Simulation summary

With LC-ωPBE, we obtain for an N DB with two Si back bonds near the Si₃N₄/GaN interfaces on the polar faces (5.5 Å into the amorphous Si3N4 from interface 1, the Ga face, (0001), of GaN against Si3N4, total charge 0, reaction: N• + H2 → N-H + H) (remark: one path at one site in one model; an end point may not be fully relaxed; not checked against measurements) an EIS − E(DB⁰) − E(H₂, gas) of 1.10 eV and an energy of the separated products relative to the separated reactants of -0.46 eV.
With HSE06, we obtain for a Si dangling bond (backed by three Si, a centre of the Pb family) near the interface of Si2N2O on Si(001) (0.8 Å into the Si from interface 1, total charge 0, reaction: Si• + H2 → Si-H + H) (remark: one path at one site in one model; the released atom ends up bonded, not free; an end point may not be fully relaxed; this method missed its lab check) an EIS − E(DB⁰) − E(H₂, gas) of 0.45 eV, a saddle-point energy relative to the neutral dangling bond and H₂ at infinite separation of 1.41 eV and an energy of the separated products relative to the separated reactants of 1.30 eV.
Calculations on a silicon dangling bond back-bonded to three oxygen atoms near the interface of SiO₂ with Si(111) (4.8 Å into the amorphous SiO2 from interface 2, total charge 0, reaction: Si• + H2 → Si-H + H) with RPBE (remark: one path at one site in one model; the same calculation in HSE06 missed its lab check) yield an EIS − E(DB⁰) − E(H₂, gas) of 0.38 eV, a saddle-point energy relative to the neutral dangling bond and H₂ at infinite separation of 0.81 eV, a ΔEFS vs. DB⁰ + H₂(g) of 0.65 eV and an energy of the separated products relative to the separated reactants of 0.50 eV.
Calculations on an N-Ga3 dangling bond near the polar Al₀.₂₅Ga₀.₇₅N/Si₃N₄ interfaces (0.9 Å into the Al0.25Ga0.75N from interface 2, the N face, (000-1), of Al0.25Ga0.75N against Si3N4, total charge 0, reaction: N• + H2 → N-H + H) with r²SCAN+rVV10 (remark: one path at one site in one model; the released atom ends up bonded, not free; the start is hardly a minimum; not checked against measurements) yield an EIS − E(DB⁰) − E(H₂, gas) of 0.67 eV.
With r²SCAN, we obtain for Si dangling bond back-bonded to two Si and one O near the interface of the HfO₂/SiO₂/Si(001) stack (0.5 Å into the Si from interface 4, the lower (001) face of Si against SiO2, total charge 0, reaction: Si• + H2 → Si-H + H) (remark: one path at one site in one model; the released atom ends up bonded, not free; the same calculation in HSE06 missed its lab check) an EIS − E(DB⁰) − E(H₂, gas) of -0.18 eV, a saddle-point energy relative to the neutral dangling bond and H₂ at infinite separation of 0.84 eV and an energy of the separated products relative to the separated reactants of 1.02 eV.
Calculations on a C dangling bond (backed by three Si, a C adatom over a second-layer C) near the interface of nitrided SiO2 on the polar faces of 4H-SiC (0.5 Å into the amorphous SiO2 from interface 1, the Si face, (0001), of 4H-SiC against nitrided SiO2, total charge 0, reaction: C• + H2 → C-H + H) with r²SCAN+rVV10 (remark: one path at one site in one model; the same calculation in HSE06 missed its lab check) yield an EIS − E(DB⁰) − E(H₂, gas) of -0.10 eV, a saddle-point energy relative to the neutral dangling bond and H₂ at infinite separation of 0.24 eV, a ΔEFS vs. DB⁰ + H₂(g) of -0.07 eV and an energy of the separated products relative to the separated reactants of 0.08 eV.
Calculations on a germanium dangling bond back-bonded to three oxygen atoms near the interface of GeO₂ with Ge(111) (5.9 Å into the amorphous GeO2 from interface 2, total charge 0, reaction: Ge• + H2 → Ge-H + H) with HSE06 (remark: one path at one site in one model; not checked against measurements) yield an EIS − E(DB⁰) − E(H₂, gas) of 0.01 eV, a saddle-point energy relative to the neutral dangling bond and H₂ at infinite separation of 1.10 eV, a ΔEFS vs. DB⁰ + H₂(g) of 0.99 eV and an energy of the separated products relative to the separated reactants of 0.91 eV.
With HISS, we obtain for a N3≡Ga• dangling bond near the SiO₂/GaN(11̄00) interface (0.7 Å into the GaN from interface 1, total charge 0, reaction: Ga• + H2 → Ga-H + H) (remark: one path at one site in one model; not checked against measurements) an EIS − E(DB⁰) − E(H₂, gas) of 0.39 eV and an energy of the separated products relative to the separated reactants of 1.07 eV.
Calculations on the Ge_2Si≡Ge• defect near the interface of SiO₂ on unstrained Si₀.₂₅Ge₀.₇₅(001) (0.5 Å into the Si0.25Ge0.75 from interface 2, total charge 0, reaction: Ge• + H2 → Ge-H + H) with HISS (remark: one path at one site in one model; the released atom ends up bonded, not free; the same calculation in HSE06 missed its lab check) yield an EIS − E(DB⁰) − E(H₂, gas) of 0.00 eV and an energy of the separated products relative to the separated reactants of 1.26 eV.
With r²SCAN+rVV10, we obtain for an N-Ga3 dangling bond near the polar Al₀.₂₅Ga₀.₇₅N/SiO₂ interfaces (0.9 Å into the Al0.25Ga0.75N from interface 2, the N face, (000-1), of Al0.25Ga0.75N against SiO2, total charge 0, reaction: N• + H2 → N-H + H) (remark: one path at one site in one model; not checked against measurements) an EIS − E(DB⁰) − E(H₂, gas) of -0.13 eV, a ΔEFS vs. DB⁰ + H₂(g) of -0.47 eV and an energy of the separated products relative to the separated reactants of -0.28 eV.
With HISS, we obtain for a Si dangling bond back-bonded to three Si atoms near the Al₂O₃/Si(001) interface (0.5 Å into the Si from interface 2, the lower (001) face of Si against Al2O3, total charge 0, reaction: Si• + H2 → Si-H + H) (remark: one path at one site in one model; the released atom ends up bonded, not free; the same calculation in HSE06 missed its lab check) an EIS − E(DB⁰) − E(H₂, gas) of 0.12 eV, a saddle-point energy relative to the neutral dangling bond and H₂ at infinite separation of 1.13 eV, a ΔEFS vs. DB⁰ + H₂(g) of 0.09 eV and an energy of the separated products relative to the separated reactants of 0.99 eV.
With r²SCAN, we obtain for a Si dangling bond (backed by two Ge and one O) near the interface of HfO2/SiO2 on Si0.75Ge0.25(001) strained to Si (0.4 Å into the Si0.75Ge0.25 from interface 4, the lower (001) face of Si0.75Ge0.25 against SiO2, total charge 0, reaction: Si• + H2 → Si-H + H) (remark: one path at one site in one model; the released atom ends up bonded, not free; the same calculation in HSE06 missed its lab check) an EIS − E(DB⁰) − E(H₂, gas) of -0.18 eV, a saddle-point energy relative to the neutral dangling bond and H₂ at infinite separation of 0.81 eV and an energy of the separated products relative to the separated reactants of 1.01 eV.
Calculations on a Si dangling bond (backed by three Si, a centre of the Pb family) near the interface of interface between Si₄O₅N₂ and Si(001) (0.9 Å into the Si from interface 1, total charge 0, reaction: Si• + H2 → Si-H + H) with HISS (remark: one path at one site in one model; the released atom ends up bonded, not free; the reactants have a lower arrangement; the same calculation in HSE06 missed its lab check) yield an EIS − E(DB⁰) − E(H₂, gas) of 0.75 eV.
Calculations on near-interface trivalent germanium (two Ge back bonds, one O back bond), SiO₂ on Ge(001) (0.6 Å into the Ge from interface 1, total charge 0, reaction: Ge• + H2 → Ge-H + H) with RPBE (remark: one path at one site in one model; the released atom ends up bonded, not free; not checked against measurements) yield an EIS − E(DB⁰) − E(H₂, gas) of 0.51 eV, a saddle-point energy relative to the neutral dangling bond and H₂ at infinite separation of 1.26 eV and an energy of the separated products relative to the separated reactants of 1.74 eV.
Calculations on a Ga DB (As_2O back-bonded) near Al₂O₃/GaAs(001) with Ga termination (0.8 Å into the GaAs from interface 1, the upper cation-terminated (001) face of GaAs against Al2O3, total charge 0, reaction: Ga• + H2 → Ga-H + H) with RPBE (remark: one path at one site in one model; the released atom ends up bonded, not free; the H2 is bound to the site; not checked against measurements) yield an EIS − E(DB⁰) − E(H₂, gas) of 0.83 eV, a saddle-point energy relative to the neutral dangling bond and H₂ at infinite separation of 1.53 eV, a ΔEFS vs. DB⁰ + H₂(g) of 0.94 eV and an energy of the separated products relative to the separated reactants of 1.71 eV.
With LC-ωPBE, we obtain for a Ge dangling bond with mixed back-bonding (two Si, one Ge) near SiO₂-covered relaxed Si₀.₅Ge₀.₅(001) (0.9 Å into the Si0.5Ge0.5 from interface 1, total charge 0, reaction: Ge• + H2 → Ge-H + H) (remark: one path at one site in one model; the released atom ends up bonded, not free; the same calculation in HSE06 missed its lab check) an EIS − E(DB⁰) − E(H₂, gas) of 0.06 eV, a saddle-point energy relative to the neutral dangling bond and H₂ at infinite separation of 1.36 eV, a ΔEFS vs. DB⁰ + H₂(g) of 0.11 eV and an energy of the separated products relative to the separated reactants of 1.12 eV.
Calculations on a Ga dangling bond (backed by three N) near the interface of Al2O3 on Al0.25Ga0.75N(0001) (0.9 Å into the Al0.25Ga0.75N from interface 1, the Ga face, (0001), of Al0.25Ga0.75N against Al2O3, total charge 0, reaction: Ga• + H2 → Ga-H + H) with r²SCAN+rVV10 (remark: one path at one site in one model; not checked against measurements) yield an EIS − E(DB⁰) − E(H₂, gas) of 0.74 eV, a saddle-point energy relative to the neutral dangling bond and H₂ at infinite separation of 1.36 eV, a ΔEFS vs. DB⁰ + H₂(g) of 1.29 eV and an energy of the separated products relative to the separated reactants of 1.37 eV.
Calculations on a threefold-coordinated Si atom bonded to two O and one Si near the interface of SiO₂ on Si₀.₇₅Ge₀.₂₅(110) strained to the in-plane lattice constant of Si (1.4 Å into the amorphous SiO2 from interface 1, total charge 0, reaction: Si• + H2 → Si-H + H) with r²SCAN+rVV10 (remark: one path at one site in one model; the released atom ends up bonded, not free; the same calculation in HSE06 missed its lab check) yield an EIS − E(DB⁰) − E(H₂, gas) of -0.01 eV, a saddle-point energy relative to the neutral dangling bond and H₂ at infinite separation of 0.84 eV, a ΔEFS vs. DB⁰ + H₂(g) of 0.01 eV and an energy of the separated products relative to the separated reactants of 0.83 eV.
Calculations on an In DB (neighbors: 2 P, 1 O) near the Al₂O₃/InP(001) interface (In-terminated InP) (0.5 Å into the InP from interface 1, the upper cation-terminated (001) face of InP against Al2O3, total charge 0, reaction: In• + H2 → In-H + H) with RPBE (remark: one path at one site in one model; the released atom ends up bonded, not free; not checked against measurements) yield an EIS − E(DB⁰) − E(H₂, gas) of 0.25 eV, a saddle-point energy relative to the neutral dangling bond and H₂ at infinite separation of 1.52 eV and an energy of the separated products relative to the separated reactants of 2.05 eV.
Calculations on a Ge dangling bond (backed by two Ge and one O) near the interface of Al2O3 on Ge(001) (0.9 Å into the Ge from interface 1, the upper (001) face of Ge against Al2O3, total charge 0, reaction: Ge• + H2 → Ge-H + H) with LC-ωPBE (remark: one path at one site in one model; the released atom ends up bonded, not free; not checked against measurements) yield an EIS − E(DB⁰) − E(H₂, gas) of 0.08 eV, a saddle-point energy relative to the neutral dangling bond and H₂ at infinite separation of 1.16 eV and an energy of the separated products relative to the separated reactants of 1.21 eV.
Calculations on a C dangling bond (backed by three C) near the interface of SiO2 on diamond(111) (0.8 Å into the diamond from interface 2, total charge 0, reaction: C• + H2 → C-H + H) with HISS (remark: one path at one site in one model; not checked against measurements) yield an EIS − E(DB⁰) − E(H₂, gas) of 0.66 eV, a saddle-point energy relative to the neutral dangling bond and H₂ at infinite separation of 0.84 eV, a ΔEFS vs. DB⁰ + H₂(g) of 0.43 eV and an energy of the separated products relative to the separated reactants of -0.01 eV.
Calculations on a Si dangling bond back-bonded to three Si atoms near the HfO₂/Si(001) interface (0.7 Å into the Si from interface 2, the lower (001) face of Si against HfO2, total charge 0, reaction: Si• + H2 → Si-H + H) with HSE06 (remark: one path at one site in one model; the bonds that change differ from those named; the released atom ends up bonded, not free; this method missed its lab check) yield an EIS − E(DB⁰) − E(H₂, gas) of 0.07 eV, a saddle-point energy relative to the neutral dangling bond and H₂ at infinite separation of 0.91 eV, a ΔEFS vs. DB⁰ + H₂(g) of 0.04 eV and an energy of the separated products relative to the separated reactants of 1.11 eV.